Within r2SCAN+rVV10, Y6SnTe2Se3 [C2/m] is found to have an elastic constant (C44) of 61.9 GPa, an elastic constant (C55) of 61.8 GPa, an elastic constant (C66) of 43.3 GPa, an elastic constant (C15) of -24.2 GPa, an elastic constant (C25) of 24.3 GPa and an elastic constant (C35) of 0.2 GPa.
Within r2SCAN, PdV3S6 [P-1] is found to have an elastic constant (C24) of -16.0 GPa, an elastic constant (C25) of -8.9 GPa, an elastic constant (C26) of -4.2 GPa, an elastic constant (C34) of -10.7 GPa, an elastic constant (C35) of -9.8 GPa and an elastic constant (C36) of -0.3 GPa.
NaH6TeO6F [R3] was studied in r2SCAN+rVV10, where its elastic constant (C11) equals 62.2 GPa, its elastic constant (C12) equals 21.0 GPa, its elastic constant (C13) equals 33.4 GPa, its elastic constant (C33) equals 92.1 GPa, its elastic constant (C44) equals 25.5 GPa and its elastic constant (C14) equals -6.7 GPa.
CrPt6Cu [P4/mmm] was studied in r2SCAN, where its elastic constant (C11) equals 329 GPa, its elastic constant (C12) equals 197 GPa, its elastic constant (C13) equals 197 GPa, its elastic constant (C33) equals 321 GPa, its elastic constant (C44) equals 107 GPa and its elastic constant (C66) equals 102 GPa.
Within r2SCAN, Th3Ge2 [P4/mbm] is found to have an elastic constant (C11) of 149 GPa, an elastic constant (C12) of 46.4 GPa, an elastic constant (C13) of 63.6 GPa, an elastic constant (C33) of 134 GPa, an elastic constant (C44) of 61.4 GPa and an elastic constant (C66) of 34.0 GPa.
Within r2SCAN, Y3CuZn [Cmcm] is found to have an elastic constant (C44) of 38.3 GPa, an elastic constant (C55) of 33.2 GPa and an elastic constant (C66) of 36.0 GPa.
La6Pd6P17 [I-43m] was studied in r2SCAN, where its elastic constant (C11) equals 192 GPa, its elastic constant (C12) equals 54.7 GPa and its elastic constant (C44) equals 44.5 GPa.
Within r2SCAN, La3Rh2Ge4 [C2/m] is found to have an elastic constant (C46) of 4.1 GPa.